Simulation summary

We ran DFT-r2SCAN on K2NbO6Sb in Pm and found that its min. Sb–1NN distance is 1.977 Å and its largest Sb–ligand distance in the first coordination shell is 2.000 Å.